Compound	Symmetry	Case	Method	Remark	Result
TiGa13Al2As16	R3	-	DFT-HSE06	doubtful	calculated width of the largest electronic gap close to E_F 0.566 eV
TlSe-type KInS2	-	-	DFT-PBEsol	-	hole effective mass m_h* harmonically averaged over directions 0.977 m_0; polycrystalline shear modulus in the Voigt-Reuss-Hill approximation 15.34 GPa; modulus of elasticity (Hill average) 38.55 GPa; elastic stiffness coefficient c11 47.85 GPa; elastic stiffness coefficient c12 10.88 GPa
LaPdGe2Si	I4mm	(100) surface, film 11.1 angstroms in thickness	HSE12s	-	density of states within about 0.2 eV of the Fermi energy 0.347 states/eV per atom
L12 AuCu3	Pm-3m	Lu substituting for Au, 1 in 8	DFT-r2SCAN	-	lattice parameter a 3.757 Å; mean distance between the dopant and its 12 nearest neighbours 2.703 Å; relative change in volume per atom 1.608 %
intermetallic MgY3Ag4	P4/mmm	point defect V_Ag^{×}, simulation box of 32 atoms	DFT-r2SCAN	-	greatest distance moved by any host atom 0.148 Å
intermetallic La2PtPd	R-3m	(11-20) surface, film 4.2 angstroms in thickness	HISS	doubtful: it includes the strain energy of another functional's geometry	surface energy γ 0.93 J/m²
Ga2SSe2	Cm	-	DFT-r2SCAN	-	lattice parameter a 12.72 Å; cell length b 3.780 Å; unit cell dimension c 5.530 Å
intermetallic Zr2AuAl2	P4/mbm	-	DFT-r2SCAN	-	V/N 18.8 Å3/atom